DFT results

[DFT (r2SCAN)] hexagonal AlInSc [P-6m2, #187], (11-20)-oriented surface, 13.9-Å-thick slab: average DOS within approximately ±0.2 eV of the Fermi level = 0.472 states/eV per atom
[DFT (r2SCAN)] tetragonal Ru2LaGeSi [I4mm, #107]: average DOS within approximately ±0.2 eV of the Fermi level = 0.400 states/eV per atom